First-principles data

Crystal, Symmetry, Case, Method, Remark, Result
HfCuGe2(100) surface, P4/nmm, 5.6 Å thick film, HISS+SOC, -, average DOS within approximately ±0.2 eV of the Fermi level 0.461 states/eV per atom
Mo2ReSnS8, Imm2, "tungsten substituting for molybdenum (WMo), sublattice concentration 1/4", r2SCAN+rVV10, -, unit-cell parameter a 3.224 Å; unit-cell edge length b 24.51 Å; c-axis lattice parameter 5.811 Å; average distance from the dopant site to its 6 nearest neighbors 2.427 Å; ΔV_atom/V_atom 0.067 %
CsMnBiCl6, P312, -, r2SCAN+rVV10, doubtful, direction-averaged hole mass m_h (harmonic mean) 5.176 m0
Ta10CoIr, C2/m, -, r2SCAN, -, avg. distance from Ir to its 8 NNs 2.798 Å; avg. distance from Co to its 8 NNs 2.768 Å
Sr2Pt4Si3, C2, "neutral strontium antisite on the platinum site (SrPt) (4-fold site), 36 atoms per supercell", HSE06, "doubtful: the cells may differ in a second way, such as a distortion that only some of them made, so their differences needn't come from the stated change", average DOS within approximately ±0.4 eV of the Fermi level 0.359 states/eV per atom
InMnGaF6(11-20) surface, P312, 5.4 Å thick film, r2SCAN, -, largest on-site spin moment 4.308 Bohr magnetons
Ru3Ir2Ni(11-20) surface, P3m1, 5.4 Å thick film, HSE06, -, calculated band gap 0.0 eV
TiTa(010) surface, Cmmm, 8.0 Å thick film, PBEsol, -, surface formation energy 1.7 J m-2
akimotoite (magnesium metasilicate), -, "cobalt substituting for magnesium (CoMg), sublattice concentration 1/8", EV93, -, net spin magnetization integrated over the cell 2.997 Bohr magnetons; largest on-site spin moment 2.609 Bohr magnetons
Co5Al3Ga3, Imm2, -, LDA, doubtful: it includes the strain energy of another functional's geometry, ΔE_mix vs. Immm Co5Ga6 and Immm Co5Al6 -2.758 meV per atom
CsCrP2S7, C2, "nitrogen substituting for sulfur (NS) (site 4 of 4), sublattice concentration 1/28", r2SCAN+rVV10, -, net spin magnetization integrated over the cell 11 Bohr magnetons; largest on-site spin moment 2.833 Bohr magnetons
TaVSi(001) surface, Pnma, 11.8 Å thick film, HSE12s, -, calculated band gap 0.0 eV
MgMn2O8, P-3m1, "two-dimensional crystal, 3 ML", r2SCAN+D3(BJ), -, cleaving energy 0.3 J m-2
ordered Sb3Te1.5Se0.5, Pm, -, PBEsol, -, mean atomic volume 30 Å3/atom
BiSb3SeTe5, -, "neutral tellurium vacancy (VTe) (site 2 of 5) in a sheet, pure-element reservoirs, 20-atom supercell", PBEsol, -, formation energy E_f 1.7 eV
4H-niobium(IV) selenide, P-6m2, "cadmium substituting for niobium (CdNb) (site 3 of 3), sublattice concentration 1/12", BEEF-vdW, -, average DOS within approximately ±0.4 eV of the Fermi level 0.711 states/eV per atom
Pd12In3Sb, P4/mmm, -, r2SCAN, -, average DOS within approximately ±0.4 eV of the Fermi level 0.594 states/eV per atom
ordered Sn0.75Ge0.25Te0.125Se0.875, I4/mmm, -, SG4, -, mean atomic volume 25 Å3/atom
CaZnIn4, -, "film, in (110) orientation,, ≈13-Å-thick layer, indices in the ordered crystal's lattice basis", PBEsol, -, work function φ 3.7 eV
TiNb, Pm-3m, "(110) surface, 13.7 Å film", r2SCAN, -, average DOS within approximately ±0.2 eV of the Fermi level 1.692 states/eV per atom
Cd8Se7Te, Pm, "neutral Se vacancy (site 2 of 5), 32-atom cell", HLE17, -, calculated widest band gap in the vicinity of the Fermi level 1.781 eV; calculated energy gap between occupied and unoccupied states 1.781 eV
Pd2AuZn, Fm-3m, -, r2SCAN, -, mean atomic volume 15 Å3/atom
TlGaSe2, I4/mcm, "(100) surface, 8.0 Å film", MS1, -, E_vac − E_VBM 6.0 eV
SrCa2Au, P4/mmm, "neutral strontium vacancy (VSr), pure-element reservoirs, 32-atom supercell", HSE06, doubtful: it includes the strain energy of another functional's geometry, formation energy E_f 0.4 eV